DFT results

| Formula | Space group | Theory | Mean electron effective mass [m_e] |
|---|---|---|---|
| CaB2O4 | Cccm | N12 | 1.29 |
| CaH4O2BrCl | Imm2 | MS1 | 0.48 |
| NaSr2AcTe4 | P2/m | GGA-PBEsol | 0.37 |
| MgCd3SeS3 | R3m | r²SCAN | 0.18 |